Calculated properties

H in W–20 ppm Zr at 265 °C was studied in VASP (PBEsol), where its Em equals 0.151 eV, its binding energy to the trapping centre equals 0.242 eV and its common logarithm of the apparent diffusivity in square meters per second equals -8.474.
tetragonal CsPt5GaBi2 (space group P4/mmm) was studied in r²SCAN+rVV10, where its ΔEf equals -0.41 eV/atom.
Within RPBE, a (110)-oriented cubic Rh2GaAl surface (space group Fm-3m) is found to have a carbon adsorption energy calculated with the RPBE functional of 3.15 eV, an E_ads of CH3 (RPBE) of 1.00 eV and a RPBE adsorption energy of C relative to that of CH3 of 2.16 eV.
Within r2SCAN meta-GGA, Si: the Si(001) surface with 1 B and 4 Cl added, structure 56fa09 is found to have a relative energy (starting structure = 0) of -0.96 eV.
tetragonal KMgH2F (space group P4/mmm) was studied in r²SCAN+rVV10, where its crystallographic density Dx equals 2.24 g/cc, its decomposition energy ΔEd (compound minus competing phases) equals 20 meV/atom and its cohesion energy equals 3.10 eV/atom.
a (210)-oriented orthorhombic ZrIrZn surface (space group Pnma) was studied in PET-MAD, on structures that it relaxed and DFT didn't (remark: on (210), nearest to Ir), where its E_ads(dissociated CH4, adjacent fragments, MLIP//MLIP) equals -0.64 eV.
GaP:Mg ([Mg] = 4×10¹⁶ cm⁻³, ε = −0.4%) was studied in effective-mass theory with HSE06 parameters and dopant level, in ionisation statistics, where its freezeout temperature equals 139 K.
Within DD-r²SCANH with spin-orbit coupling, cubic Sr2AlSbO6 (space group Fm-3m) is found to have a calculated VBM–CBM gap of 5.65 eV.
Within r²SCAN+rVV10, tetragonal SrLaSbTe (space group P4/mmm) is found to have a ΔEf of -1.73 eV/atom.
Within GGA-PBE, tetragonal WAs (space group P4/nmm) is found to have a crystallographic density Dx of 13.45 g/cc, a cohesion energy of 5.56 eV/atom and a total DOS at the Fermi energy of 0.47 per eV per atom.
Within VASP (PBEsol with hybrid band edges), Nb-doped MoSe2 (10^20.7 cm⁻³) grown at 1100 °C with an anion share of 0.72 (remark: an upper limit) is found to have a log₁₀ of the concentration of compensating charges in cm⁻³ of 12.
Be-doped GaSb (10^20.68 cm⁻³) grown at 700 °C with an anion share of 0.92 was studied in HSE (33% exact exchange) defect energies in mass action, where its log₁₀(p/cm⁻³) equals 20.51 and its dopant supersaturation equals 0.242 eV.